First-principles data

- Mg2RhAl4Ge2 (space group C2/m, No. 12), neutral rhodium on the germanium site, calculated in a cell of 36 atoms: r2SCAN meta-GGA density of states within about 0.4 eV of the Fermi level 0.213 states/eV per atom
- FeSi (space group Pm-3m), Sn substituting for Fe, 25% Sn: r2SCAN meta-GGA density of states within about 0.4 eV of the Fermi level 0.572 states/eV per atom